[rev-vdW-DF2] SnTe in No. 166, two-dimensional (2D) nanosheet, thickness of 3 layers: average nearest-neighbor distance ⟨dNN⟩ = 2.959 Å, thickness d from the bottommost to the topmost atom = 22.05 Å, average interlayer spacing = 8.334 Å
[DFT (PBEsol)] red ZnP₂, (001) face, 9.2 Å thick film: average nearest-neighbor distance ⟨dNN⟩ = 2.220 Å, separation of the film's two opposite outermost atomic planes = 7.387 Å, smallest interatomic separation = 2.171 Å
[DFT (PBEsol)] stishovite (SiO₂), (110) face, 11.9 Å thick film: average nearest-neighbor distance ⟨dNN⟩ = 1.730 Å, separation of the film's two opposite outermost atomic planes = 11.34 Å, smallest interatomic separation = 1.671 Å
[DFT (PBE)] VReSi₄ in No. 12, (100) face, 15.4 Å thick film: average nearest-neighbor distance ⟨dNN⟩ = 2.537 Å, separation of the film's two opposite outermost atomic planes = 14.13 Å, smallest interatomic separation = 2.515 Å
[DFT (PBEsol)] PdSeS in No. 14, (010) face, 8.5 Å thick film: average nearest-neighbor distance ⟨dNN⟩ = 2.262 Å, separation of the film's two opposite outermost atomic planes = 7.721 Å, smallest interatomic separation = 2.066 Å
[DFT (PBEsol)] Hf2ZrTi2N5 in I4/mmm, (110) surface, 4.4 Å film: average nearest-neighbor distance ⟨dNN⟩ = 2.127 Å, separation of the film's two opposite outermost atomic planes = 2.296 Å, smallest interatomic separation = 2.086 Å
[DFT (PBEsol)] Zr₂NiZnAl₂ in No. 12, (010) face, 3.8 Å thick film: average nearest-neighbor distance ⟨dNN⟩ = 2.575 Å, separation of the film's two opposite outermost atomic planes = 2.787 Å, smallest interatomic separation = 2.391 Å
[DFT (PBEsol)] ordered Zr₀.₅Ti₀.₅Si in No. 31, (100) face, 5.5 Å thick film: average nearest-neighbor distance ⟨dNN⟩ = 2.485 Å, separation of the film's two opposite outermost atomic planes = 3.886 Å, smallest interatomic separation = 2.383 Å
[DFT (r2SCAN)] ordered In₀.₅Al₀.₅N in No. 156, (112̄0) face, 6.6 Å thick film: average nearest-neighbor distance ⟨dNN⟩ = 1.926 Å, separation of the film's two opposite outermost atomic planes = 5.545 Å, smallest interatomic separation = 1.770 Å
[DFT (PBE)] CaZn₂Si₂ in No. 44, (100) face, 4.1 Å thick film: average nearest-neighbor distance ⟨dNN⟩ = 2.652 Å, separation of the film's two opposite outermost atomic planes = 2.720 Å, smallest interatomic separation = 2.511 Å
[DFT (PBE)] trigonal Te in P3221, (0001) surface, 10.0 Å film (remark: doubtful): average nearest-neighbor distance ⟨dNN⟩ = 2.807 Å, smallest interatomic separation = 2.724 Å
[DFT (PBEsol)] ZnSiAsSb, thin (112̄0)-oriented layer, thickness: approx. 8 Å, indexing: ordered cell, substitution: P for outermost As: average nearest-neighbor distance ⟨dNN⟩ = 2.361 Å, thickness d from the bottommost to the topmost atom = 6.603 Å, distance from a substituent to the closest unsubstituted atom of the slab = 2.149 Å
[DFT (PBEsol)] FePd in No. 166, (112̄0) face, 5.4 Å thick film: average nearest-neighbor distance ⟨dNN⟩ = 2.488 Å, separation of the film's two opposite outermost atomic planes = 4.030 Å, smallest interatomic separation = 2.409 Å
[DFT (PBEsol)] AuCuSn8 in C222, (100) surface, 12.9 Å film: average nearest-neighbor distance ⟨dNN⟩ = 2.700 Å, separation of the film's two opposite outermost atomic planes = 11.96 Å, smallest interatomic separation = 2.620 Å
[DFT (PBE)] ZrCo6Ge6 in P6/mmm, (10-11) surface, 3.8 Å film: average nearest-neighbor distance ⟨dNN⟩ = 2.338 Å, separation of the film's two opposite outermost atomic planes = 4.414 Å, smallest interatomic separation = 2.246 Å
[DFT (PBEsol)] Mg₂Ge₃O₈, thin (100)-oriented layer, thickness: approx. 10 Å, indexing: ordered cell, substitution: Zn for outermost Mg: average nearest-neighbor distance ⟨dNN⟩ = 1.886 Å, thickness d from the bottommost to the topmost atom = 7.576 Å, distance from a substituent to the closest unsubstituted atom of the slab = 1.841 Å
[DFT (PBE)] AlBN₂, thin (112̄0)-oriented layer, about 7 Å thick, with antimony in place of the outermost nitrogen: average nearest-neighbor distance ⟨dNN⟩ = 1.687 Å, thickness d from the bottommost to the topmost atom = 8.277 Å, distance from a substituent to the closest unsubstituted atom of the slab = 2.351 Å
[DFT (PBEsol)] MnFeCo in No. 42, (100) face, 5.5 Å thick film: average nearest-neighbor distance ⟨dNN⟩ = 2.347 Å, separation of the film's two opposite outermost atomic planes = 4.500 Å, smallest interatomic separation = 2.304 Å
[PBE+D3(BJ)] Zn₂PBr in No. 160, two-dimensional (2D) nanosheet, thickness of 3 layers: average nearest-neighbor distance ⟨dNN⟩ = 2.363 Å, thickness d from the bottommost to the topmost atom = 17.24 Å, average interlayer spacing = 6.802 Å
[PBE+D3(BJ)] CaCdCl4 in C2/m, sheet, 2 layers: average nearest-neighbor distance ⟨dNN⟩ = 2.678 Å, thickness d from the bottommost to the topmost atom = 8.720 Å, average interlayer spacing = 5.827 Å
[DFT (PBE)] NaCl-type BaS, (001) face, 9.6 Å thick film: average nearest-neighbor distance ⟨dNN⟩ = 3.157 Å, separation of the film's two opposite outermost atomic planes = 6.331 Å, smallest interatomic separation = 3.148 Å
[r2SCAN+D3(BJ)] ordered In₀.₅Ga₀.₅Se₀.₅Te₀.₅ in No. 160, two-dimensional (2D) nanosheet, 1L nanosheet: average nearest-neighbor distance ⟨dNN⟩ = 2.633 Å, thickness d from the bottommost to the topmost atom = 5.136 Å, length of lattice vector a = 4.045 Å
[DFT (PBE)] WGeSi, thin (110)-oriented layer, about 12 Å thick, with carbon in place of the outermost germanium: average nearest-neighbor distance ⟨dNN⟩ = 2.296 Å, thickness d from the bottommost to the topmost atom = 9.757 Å, distance from a substituent to the closest unsubstituted atom of the slab = 1.883 Å
[DFT (PBE)] Ti₃Pd₅ in No. 123, (110) face, 11.7 Å thick film: average nearest-neighbor distance ⟨dNN⟩ = 2.624 Å, separation of the film's two opposite outermost atomic planes = 9.259 Å, smallest interatomic separation = 2.578 Å
[DFT (PBE)] orthorhombic NiGe, (001) face, 8.8 Å thick film: average nearest-neighbor distance ⟨dNN⟩ = 2.367 Å, separation of the film's two opposite outermost atomic planes = 7.649 Å, smallest interatomic separation = 2.354 Å
[DFT (r2SCAN)] rutile HfO₂ in No. 136, (110) face, 10.4 Å thick film: average nearest-neighbor distance ⟨dNN⟩ = 2.017 Å, separation of the film's two opposite outermost atomic planes = 9.430 Å, smallest interatomic separation = 1.965 Å
[DFT (PBE)] GaAs, (110) face, 8.1 Å thick film: average nearest-neighbor distance ⟨dNN⟩ = 2.470 Å, separation of the film's two opposite outermost atomic planes = 6.616 Å, smallest interatomic separation = 2.456 Å
[DFT (PBE)] PdSe2 in Pa-3, (001) surface, 12.4 Å film: average nearest-neighbor distance ⟨dNN⟩ = 2.477 Å, separation of the film's two opposite outermost atomic planes = 11.07 Å, smallest interatomic separation = 2.407 Å
[DFT (PBE)] PtInGa in No. 216, (110) face, 11.1 Å thick film: average nearest-neighbor distance ⟨dNN⟩ = 2.669 Å, separation of the film's two opposite outermost atomic planes = 9.271 Å, smallest interatomic separation = 2.577 Å
[DFT (PBEsol)] AgCd in Pm-3m, (110) surface, 7.0 Å film: average nearest-neighbor distance ⟨dNN⟩ = 2.862 Å, separation of the film's two opposite outermost atomic planes = 4.961 Å, smallest interatomic separation = 2.851 Å
[DFT (PBEsol)] chalcopyrite MgSiP2 in I-42d, (110) surface, 8.1 Å film: average nearest-neighbor distance ⟨dNN⟩ = 2.280 Å, separation of the film's two opposite outermost atomic planes = 6.881 Å, smallest interatomic separation = 2.128 Å
[DFT (PBE)] In₂BPSb₂ in No. 156, (112̄0) face, 8.4 Å thick film: average nearest-neighbor distance ⟨dNN⟩ = 2.426 Å, separation of the film's two opposite outermost atomic planes = 7.556 Å, smallest interatomic separation = 2.258 Å